Calculated properties

Compound	Space group	System	Method	Remark	Result
OH-terminated α-cristobalite SiO₂(101) bearing 4.9 single Si–OH groups per square nanometer	-	C atom (in C2H5Cl3Ta; bonded to 2 H, C and Ta) of the adsorbed product of the step O-TaCl4* + BEt3 → O-TaEtCl3* + BEt2Cl (earlier: TaCl5 binds at O-H and loses Cl as HCl), adsorption density 0.61 nm⁻²	r²SCAN ΔSCF on r²SCAN+rVV10 geometries	its lab check passed, but had no case like this; the product may have lower forms	C 1s XPS binding energy referred to the vacuum level of the surface before adsorption and calibrated to a single measured peak 289.72 eV
amorphous Si₃N₄ with 4.3 NH₂ and 4.3 NH per 100 Å² of surface	-	reaction [C5H7O2]* + RuCpEt(CO)2 → [C5H7O2]Ru(C5H5)Et(CO)* + CO (RuCpEt(CO)2 = dicarbonyl(cyclopentadienyl)(ethyl)ruthenium) at a full inhibitor layer of acetylacetone (enol) (bound by Hacac + NH2* → C5H7O2* + NH3; 3.4 per nm²), lateral cell area: 1.16 nm²	r²SCAN+rVV10	an unconfirmed saddle; one patch of a glass that a learned potential made; the slab has a lower form	reacting Ru···O separation at the transition state 2.13 Å; reacting Ru···C separation at the transition state 2.30 Å
wurtzite GaN with Lu on 41.7% of the cation sites	-	stress-free, one quasi-random Ga28Lu20N48 cell, lowest unconstrained path found for polarization reversal in 48 formula units	DFT-r2SCAN	not checked against measurements	polarization reversal barrier 66.2 meV per formula unit
the reaction Ru(PF3)5(g) + 15 chd(g) → Ru(s) + 15 C6H6(g) + 5 PH3(g) + 15 HF(g)	-	chd: 1,3-cyclohexadiene	ωB97M(2) with measured sublimation enthalpies	the same calculation in ωB97M-V missed its lab check	reaction enthalpy at 298 K 6.11 eV
the aqueous cleavage of the Si-N bond of Si(OH)-NH at a corner of the cage Si4(NH)6, whose other corners bear H (a cluster model of silicon nitride) by HF with H3O⁺	-	3 further explicit waters, etchant at 1 mol/L, its parts already together, direct path with no adduct	r²SCAN-D4/SMD//B3LYP-D4	this method missed its lab check; the change with temperature is unreliable; ωB97M-V's Si-N barriers are far below those from measured etch rates	base-10 logarithm of the per-bond Eyring rate in s⁻¹ at 80 °C and a pre-associated etchant concentration of 1 mol L⁻¹ 10.6
inward diffusion of H at the Ni/Si-terminated NiSi(111) surface	-	axes b < a < c, 1.3 H atoms/nm², from its most stable site on the surface to that up to 2.15 Å deep	BEEF-vdW on rescaled rev-vdW-DF2 geometries	not checked against measurements; a lower route may have been missed	overall energy barrier without zero-point correction 1.41 eV
reaction HOCl + GeH₂(SiH₃)₂ → HCl + GeH₂(SiH₃)(OSiH₃) in aqueous solution	-	non-ionized species at 1 mol·L⁻¹ in pure water, solvent not modeled explicitly	DLPNO-CCSD(T)/CBS//B3LYP-D4 plus ωB97M-V/SMD solvation	checked against only a few measurements	Δ_rG(25 °C) -333.9 kJ mol⁻¹
electron-induced loss of a singly charged hydrogen cation from gas-phase SiHBrI₂ leaving neutral SiBrI₂ and 2 free electrons	-	-	ωB97M-V//ωB97X-D3(BJ)	not checked against measurements	reaction threshold energy from thermochemistry at 0 K 17.07 eV
Si–Si bond cleavage by water in the Si cluster model SiH₂(OH)-SiF₃ in the aqueous phase	-	associative mechanism in pure water, 3 extra explicit H2O, alternative to the lowest-energy path found	DLPNO-CCSD(T)/CBS//B3LYP-D4 plus ωB97M-V/SMD solvation	this method missed its lab check; the vibrations don't confirm a saddle	overall free-energy barrier ΔG‡ (25 °C, largest climb from the reactants or any earlier minimum) 75.5 kJ mol⁻¹
α-Ti	-	-	PBEsol + Boltzmann transport with electron-phonon scattering	the lattice has imaginary phonons at 295 K in one or more functionals	ρ_ph along the a axis at 295 K 49.1 micro-ohm cm; phonon-limited electrical resistivity along c at 295 K 47.2 micro-ohm cm; phonon-limited resistivity 3/Tr(σ) at 295 K 48.5 micro-ohm cm; electron mean free path at 295 K, ρλ/ρ_ph 2.33 nm
a-InGaO (In:Ga = 1:2)	-	O atom (neighbours Ga at 1.89 Å (which has 5 O), Ga at 2.07 Å (5 O), In at 2.09 Å (5 O), In at 2.22 Å (6 O); 3.97 Å from the defect) at an O vacancy (charge +2; the missing O was bonded to 2 In and 1 Ga; nearest metals Ga at 2.1 Å, In at 2.4 Å, In at 2.7 Å, Ga at 3.0 Å and Ga at 3.4 Å)	LAK ΔSCF on r²SCAN geometries	not checked against measurements; a learned potential made the glass; without the cell's charged background, about 0.2 eV higher per unit of positive charge	ΔBE(O 1s) relative to the O mean in the defect-free film 0.29 eV
Pd2Al3	P-3m1	D513 structure, in tension along [0001], other stresses relaxed	DFT-r2SCAN	-	transverse strain along [21̄1̄0] at 1% tensile strain -0.2 %; transverse strain along [21̄1̄0] at 2.5% tensile strain -0.6 %; transverse strain along [21̄1̄0] at 5% tensile strain -1.3 %; transverse strain along [21̄1̄0] at 7.5% tensile strain -1.9 %; transverse strain along [21̄1̄0] at 10% tensile strain -2.6 %; transverse strain along [21̄1̄0] at 12.5% tensile strain -3.3 %
S⁻ + WO⁺ ion-pair channel of gas-phase WOS under electron impact	-	-	B2GP-PLYP-D3(BJ)//ωB97X-D3(BJ)	not checked against measurements; a ground state's spin is unsure	reaction threshold energy from thermochemistry at 0 K 10.82 eV
a-MoO₃ surface (4.1 OH nm⁻²) representing the native oxide of molybdenum	-	reaction O-[C3H9Si]* + Hf(NMe2)4 → O-Hf(NMe2)3* + [C3H9Si]NMe2 (Hf(NMe2)4 = tetrakis(dimethylamido)hafnium) at a full inhibitor layer of (dimethylamino)trimethylsilane (bound by SiMe3(NMe2) + H* → SiC3H9* + C2H7N; 2.7 per nm²), surface cell area 1.46 nm², p = 10 Pa	transition-state theory on optB88-vdW//r²SCAN+rVV10	not checked against measurements; a structure isn't fully relaxed; from a constrained structure, not a true saddle; one patch of a glass that a learned potential made; with estimated vibrations	decadic logarithm of the rate coefficient in s⁻¹ for reaction out of the adsorbed state at 250 °C -10.5
reaction Nb(N(CH3)2)* + H* → Nb* + HN(CH3)2* on Si-terminated NbSi2(10-12)	-	-	RPBE//rev-vdW-DF2	-	reaction barrier referenced to the separately adsorbed reactants 1.96 eV
tetragonal MgF₂	-	lithium substitutional on magnesium (Li_{Mg})	DFT-HSE06	a further charge may be stable; not checked against measurements	most positive stable charge 0.00 e; minimum stable charge q_min -1 e
amorphous InGaZnO4	-	O atom (bonded to 1 In, 1 Ga and 2 Zn; 2.96 Å from the defect) at an O vacancy holding one H (charge +1; as H on metal; the missing O was bonded to 3 In and 1 Zn; nearest metals Zn at 1.8 Å, In at 2.2 Å, In at 2.3 Å, In at 2.5 Å and Zn at 3.0 Å)	DFT-r2SCAN	not checked against measurements; a learned potential made the glass; without the cell's charged background, about 0.2 eV higher per unit of positive charge; with the core hole its sign may differ	O 1s BE shift (initial state only) vs. mean O BE of the defect-free film 0.00 eV; initial-state chemical shift of the O 1s XPS binding energy from the same atom's defect-free value 0.24 eV
hydroxylated α-Al2O3(0001), with 15.3 bridging OH per nm²	-	reaction O-H* + AlMe3 → O-AlMe2* + CH4 (first ligand exchange), 1.37 nm² cell	r²SCAN+rVV10	-	ZPE contribution to the surface reaction barrier E_a, referenced to the adsorbed reactant -0.12 eV; zero-point energy correction to the transition-state energy relative to the separated reactants -0.03 eV; ZPE(adsorbed state before reaction) − ZPE(separated reactants) 0.10 eV; ZPE contribution to the overall reaction energy, with reactants and products both at infinite separation 0.03 eV
a-GaZnO (Ga:Zn = 1:5)	-	Zn atom (bonded to 4 O; 3.75 Å from the defect) at an O vacancy (charge 0; the missing O was bonded to 4 Zn; nearest metals Zn at 1.6 Å, Zn at 1.7 Å, Zn at 1.7 Å, Zn at 1.9 Å and Zn at 3.7 Å)	LAK on r²SCAN geometries	such values missed their lab check; a learned potential made the glass	⁶⁷Zn quadrupole coupling constant (C_Q) -15.5 MHz
bare W(110) surface	-	reaction [S]* + Hf(NEtMe)4 → NEtMe* + [S]Hf(NEtMe)3* (Hf(NEtMe)4 = tetrakis(ethylmethylamido)hafnium) at a full inhibitor layer of butanethiol (bound by BuSH → C4H9* + S* + ½ H2; 2.7 per nm²), lateral cell area: 1.48 nm²	optB88-vdW//r²SCAN+rVV10	not checked against measurements; an unconfirmed saddle	E_TS relative to the separated reactants 0.11 eV
reaction Si2* → 2 Si* on Si-terminated NiSi2(111)	-	-	r²SCAN+rVV10//rev-vdW-DF2	not checked against measurements; an adsorbate's atoms are at most weakly bonded to each other	ΔE_rxn (species adsorbed separately) -0.85 eV
w-AlN:B with B at 4.17% of cation sites	-	ε = +3% (biaxial), (0001) film, Al₄₆B₂N₄₈ SQS supercell, collective wurtzite-to-wurtzite inversion via the layered-hexagonal geometry	r²SCAN+rVV10	not checked against measurements	polarization reversal barrier 232.9 meV per formula unit; energy of the switched state relative to the initial state, with the dopant sites unchanged 0.0 meV per formula unit
bare Cu(111) surface	-	isopropoxodimethylaluminium adsorbed on a full inhibitor layer of acetic acid (bound by AcOH → C2H3O2* + ½ H2; 6.7 per nm²), less one molecule per cell,, lateral cell area: 1.48 nm²	optB88-vdW//r²SCAN+rVV10	not checked against measurements	energy of molecular adsorption, with negative values meaning bound -1.22 eV
Ir(CH₂CHCH₂)₃(ads) → Ir(CH₂CHCH₂)₂(ads) + CH₂CHCH₂(ads) on Ir(111)	-	-	harmonic transition-state theory on r²SCAN+rVV10//rev-vdW-DF2	the same calculation in rev-vdW-DF2 missed its lab check on barriers; only an estimate, as no saddle converged	decadic logarithm of the forward rate coefficient in s⁻¹ at 200 °C 12.9; decadic logarithm of the forward rate coefficient in s⁻¹ at 300 °C 12.9; decadic logarithm of the forward rate coefficient in s⁻¹ at 400 °C 12.8; log10 of the reverse rate coefficient in s⁻¹ per surface site at 300 °C, for unit coverages of the reacting species -17.8; log10 of the probability of reaction per surface impingement from the gas at 300 °C 0.0
hexagonal ZnO	P6₃mc, No. 186	WZ, (101̄1)[1̄21̄0] shear loading, other σ_ij = 0	RPBE	not checked against measurements	engineering shear strain γ at the ideal shear strength 28 %
zincblende Ge₀.₅Si₀.₅	-	interstitial gold atom (Auᵢ)	r²SCAN with HSE06 band edges	a lower state may be missing; unreliable, as a larger cell changes the relaxation energy greatly	average phonon energy for hole capture in charge state 0 18 meV
adlayer of atomic O on Si-terminated IrSi(011) (axes b < a < c)	-	simulation cell of 1.57 nm² in the surface plane	optB88-vdW//rev-vdW-DF2	not checked against measurements	integral formation energy per adsorbate at 0.6 nm⁻², referred to gaseous O₂ -2.31 eV
N-for-O substitution in amorphous In-Zn oxide with 1 In to every 1 Zn	-	O site, original bond lengths Zn–O 1.95 Å, In–O 2.07 Å, Zn–O 2.08 Å, In–O 2.14 Å	DFT-HSE06	a learned potential made the glass; not checked against measurements, and a related check on crystals missed; a single hole may be bound too weakly; one site in one model	charge-state transition level (+/0) under the CBM 0.96 eV; charge-state transition level (0/−) under the CBM 0.92 eV; charge-state transition level (+/0) referenced to the VBM 0.99 eV; charge-state transition level (0/−) referenced to the VBM 1.02 eV
a-InZnO (In:Zn = 1:3)	-	In atom (bonded to 5 O at 2.02 to 2.56 Å), defect-free, melt-quenched sample 4	DFT-r2SCAN	such values missed their lab check, which had only other elements; a learned potential made the glass	¹¹⁵In NMR quadrupolar coupling parameter C_Q -250 MHz; η_Q 0.69
H interstitial at the interface of coherently strained Si₀.₅Ge₀.₅ on Si(001)	-	1.4 Å into the Si0.5Ge0.5 from interface 1, bonded to 1 Ge + 1 Si at charge +1, bonded to 1 Si at charge -1, Fermi level at the VBM of Si0.5Ge0.5, against H2 molecules	HISS	one site in one model; its depth differs with its charge; not checked against measurements	ΔE_f, charge state +1 1.23 eV
H-terminated Si(100)-(2×1) (one H per dimer atom)	-	C atom (in C2H6Ga; bonded to 3 H and Ga; one of 2 alike) of the adsorbed product of the step Si-H* + GaMe3 → Si-GaMe2* + CH4, adsorption density 0.85 nm⁻²	r²SCAN ΔSCF on r²SCAN+rVV10 geometries	not checked against measurements; the product may have lower forms	C 1s BE shift relative to C coordinated to 3 H and one Ga in trimethylgallium (TMG) vapor -1.01 eV; initial-state part of the C 1s shift (relative to C bonded to 3 H and Ga in gaseous GaMe3) 0.52 eV; final-state (screening) part of the C 1s shift (relative to C bonded to 3 H and Ga in gaseous GaMe3) -1.53 eV
a-InZnO (In:Zn = 5:1)	-	Zn atom (neighbours O at 1.87, 1.93, 1.99 and 2.00 Å; nearest metal Zn at 2.92 Å; 2.75 Å from the defect) at interstitial H (charge +1; as a hydroxyl; nearest metals Zn at 2.2 Å, In at 2.5 Å, In at 2.5 Å, Zn at 2.7 Å and In at 2.8 Å)	DFT-r2SCAN	not checked against measurements; a learned potential made the glass; without the cell's charged background, about 0.2 eV higher per unit of positive charge; with the core hole its sign may differ	Zn 1s BE shift (initial state only) vs. mean Zn BE of the defect-free film -0.39 eV; initial-state chemical shift of the Zn 1s XPS binding energy from the same atom's defect-free value -0.28 eV